reaction Ru(C6H6)(chd)* → Ru(chd)* + C6H6* on Ru(0001) precovered with 7.5 NH per nm², 1.59 nm² cell, chd: 1,3-cyclohexadiene by harmonic transition-state theory on RPBE//rev-vdW-DF2 (remark: the path may rise further; only an estimate, as no saddle converged; may be too fast, as any rise to the separated fragments isn't counted) -> base-10 logarithm of the reaction probability per incident gas molecule at 300 °C, if not blocked by the layer -26.2
monoclinic hafnium(IV) oxide, Al_Hf–Hᵢ, charge -1, spin 1/2, about C1 symmetry, nucleus: O with 4 Hf at 2.12 to 2.28 Å, 2.16 Å from the atom with the most spin by PBEsol on HSE06 geometries (remark: this charge is never the stable one; the sign means little, as η is near 1) -> ¹⁷O quadrupolar coupling constant C_Q -0.45 MHz
OH- and H-passivated Si(100)-(2×1) with one of each on every dimer and the OH groups lined up on a single side of the row, bis(ethylcyclopentadienyl)ruthenium adsorbed on a full inhibitor layer of (dimethylamino)trimethylsilane (bound by SiMe3(NMe2) + H* → SiC3H9* + C2H7N; 3.4 per nm²), supercell area of 1.18 nm² by rev-vdW-DF2//r²SCAN+rVV10 (remark: not checked against measurements; crowded by its periodic images) -> molecular adsorption energy (negative if bound) -0.60 eV
copper in Fm3̄m, interstitial boron at a coherent (111) twin boundary by r2SCAN meta-GGA -> Q_Bader(B), lowest-energy fault site -0.25 e, distance between boron and its closest atom at the energetically most favorable site in the fault 1.939 angstrom, boron Bader net charge away from the fault (bulk-like site) -0.25 e, nearest-neighbor distance of B far from the fault 1.941 angstrom, relaxation volume Ω_rel in the bulk-like region distant from the fault 10.3 Å^3
breakdown of Rh(CH₃)(CO)₂ already adsorbed on rhodium (211) into Rh(CO)₂* and CH₃* by optB88-vdW//rev-vdW-DF2 (remark: the same calculation in rev-vdW-DF2 missed its lab check) -> energy barrier for the surface reaction from the adsorbed initial state 0.03 eV
wurtzite zinc monoxide in P6₃mc, Bi_Zn by DD-RSH-CAM -> minimum Bi–O interatomic distance in charge state +1 2.15 angstrom, displacement of Bi from the lattice site in charge state +1 0.04 angstrom
decomposition SiFI* → SiF* + I* over MnP-structured RhSi (011), Si termination, axes b < a < c by RPBE//rev-vdW-DF2 -> energy barrier for the surface reaction from the adsorbed initial state 0.34 eV
H-covered Si(001)-(2×1) with one Sb atom as the other half of the first atom's dimer, reaction H* + H* → H2(g) (recombinative desorption) at neighbouring atoms of two dimers in one row (Si-H and Si-H), hydrogen-free antimony atom, 2.36 nm² lateral cell by RPBE//r²SCAN+rVV10 (remark: r2SCAN+rVV10 missed its lab check on barriers) -> energy barrier 2.14 eV, reverse barrier height with respect to the products in their adsorbed state 0.03 eV, energetic span of the reaction path, desorption included (largest rise from any state to a later one) 2.14 eV
β-Si₃N₄(0001) (F: 6.0 nm⁻², NH: 6.0 nm⁻²), etch step (*N)2(*NH)SiF + HF(g) + H2O(g) → (*N)2SiF2···*NH2 + H2O(g) (HF adding across the Si-N back bond (to *NH), with H2O as the proton's relay), in-plane cell area of 1.50 nm² by transition-state theory on HSE06-D3(BJ)//r²SCAN+rVV10 (remark: r2SCAN+rVV10 missed its lab check on barriers) -> log10 of the rate constant in s⁻¹ for reaction from the adsorbed state at 25 °C -14.2, log10 of the rate constant in s⁻¹ for reaction from the adsorbed state at 250 °C -4.0, log10 of the rate constant in s⁻¹ for reaction from the adsorbed state at 600 °C 1.4
a-InGaZnO₄ (cooling rate 270 K/ps), O atom (bonded to 1 In, 1 Ga and 1 Zn; 2.83 Å from the defect) at an O vacancy (charge 0; the missing O was bonded to 2 In and 1 Ga; nearest metals Ga at 1.6 Å, In at 1.7 Å, In at 2.5 Å, In at 3.5 Å and In at 3.5 Å) by HSE06 on r²SCAN geometries (remark: such values missed their lab check; a learned potential made the glass) -> C_Q (e²qQ/h) of ¹⁷O 5.59 MHz
Mo/MoO₃/Mo trilayer of bcc Mo(110) and approximately 7 Å of MoO₃ quenched from the melt, energetically most favorable of 3 small supercell samples, bottom-to-top layer order, in-plane alignment with close-packed rows parallel by r2SCAN meta-GGA (remark: this method missed its lab check; a learned potential made the glass; the film has reacted with the leads) -> rigid-separation work at the weakest cleavage plane 2.80 J/m^2, relaxed work of separation at the weakest unrelaxed cut 1.12 J/m^2, unrelaxed separation work between the underlying Mo and the MoO₃ 7.81 J/m^2, rigid work of separation between the MoO₃ and the upper Mo 9.38 J/m^2
O₂ adsorption complex on an amorphous SiO₂ surface carrying Si-CH₃ groups (4.1 groups/nm²), molecular adsorption, coverage 0.69 nm⁻² by r²SCAN+rVV10 (remark: one small patch, and a learned potential made the glass; at best metastable, as a reacted form is lower in r2SCAN+rVV10) -> adsorbate charge state from Bader charge analysis (net charge, electron gain negative) -0.01 e, vacuum level shift upon adsorption 0.01 eV, absolute net spin population of the adsorbate from Hirshfeld analysis 1.97 μ_B
gas-phase reaction ZrCp2(OtBu)2 → ZrCp2(OH)(OtBu) + Me2C=CH2 by ωB97M(2)//PBE0-D3(BJ) (remark: not checked against measurements) -> ΔrH(298 K) 76.6 kJ mol⁻¹
Al8Mo3 in C2/m, stoichiometric crystal, cell with β = 101° by PBEsol + transition-state theory with r²SCAN vibrations (remark: the same calculation in r2SCAN missed its lab check on diffusion in compounds; a lower path may exist) -> activation energy for net-transport (not tracer) diffusion of Al along the a axis at 300 °C 3.15 eV, log₁₀(D_a / cm² s⁻¹) for net Al transport at 100 °C (non-tracer) -43.2, log₁₀(D_a / cm² s⁻¹) for net Al transport at 300 °C (non-tracer) -28.4, log₁₀(D_a / cm² s⁻¹) for net Al transport at 400 °C (non-tracer) -24.3
amorphous In-Ga oxide (In:Ga = 3:1), Ga atom (bonded to 4 O; 3.19 Å from the defect) at an O vacancy (charge 0; the missing O was bonded to 1 In and 2 Ga; nearest metals Ga at 1.6 Å, Ga at 1.9 Å, In at 2.0 Å, Ga at 3.2 Å and In at 3.2 Å) by r2SCAN meta-GGA (remark: such values missed their lab check; a learned potential made the glass) -> ⁷¹Ga C_Q 17.4 MHz, η_Q 0.44
MgF2(110), reaction Mg* + F* + Hhfac(g) → Mg(hfac)* + HF(g) at a top Mg atom (originally bonded to 5 F), 1.58 nm² cell by HSE06-D3(BJ)//r²SCAN+rVV10 (remark: not checked against measurements) -> reaction energy ΔE for taking up the ligand -0.56 eV